Calculated properties

When Ti4Cr (I4/m) (+3% biaxial strain in the (001) plane) is calculated with AM05, the DOS near EF (about ±0.2 eV) is 1.507 states/eV per atom, the strain energy Es is 17.05 meV/atom and the mean in-plane stress (negative in compression) is 5.697 GPa. When ordered AlAs0.25Sb0.75 (Amm2, #38) is calculated with PET-MAD-S 1.6 (machine-learned potential), the Debye temperature ΘD from the average sound velocity is 291.9 K. We ran rigid-ion Morse (force field) on BaZnO2 (Cmcm, #63) ((010) plane strained biaxially by -1%) and found that its strain energy Es is 1.216 meV/atom and its mean in-plane stress (negative in compression) is -1.277 GPa. We ran LDA+SOC on Ti4WCo3 (P4/mmm, #123) and found that its calculated energy band gap is 0.00 eV. We ran HSE06 hybrid DFT on ZnPt2Ga (I4/mmm, #139) and found that its calculated energy band gap is 0.00 eV. We ran PET-OMat-S (machine-learned potential) on ZnMnSn (P4/nmm, #129) (remark: not the ground state) and found that its average volume per atom is 17.6 Å³ per atom. When CdGaSn2 (P4/mmm, #123) is calculated with optPBE-vdW, the lowest optical phonon frequency at Γ (imaginary shown as negative) is 32.73 cm⁻¹. When InCu2Sn4 (R-3m) (on the lattice of AgCu2Sn4) is calculated with r2SCAN meta-GGA, the calculated energy band gap is 0.00 eV. We ran HSE06 hybrid DFT on ordered Al0.75In0.25Te (Pm-3m, #221) and found that its average volume per atom is 26.0 Å³ per atom. We ran DFT (PBEsol) on SrRuCuSi2 (I-4m2, #119) (remark: without LO-TO splitting) and found that its highest phonon wavenumber at q = 0 (without LO–TO splitting) is 356 cm⁻¹. When ordered Ge0.5Sn0.5S0.75Se0.25 (Cm, #8) is calculated with N12, the formation energy per atom is -0.25 eV/atom. We ran DFT (PBEsol) on In4BAs5 (I-4, #82) and found that its B0 is 65 GPa.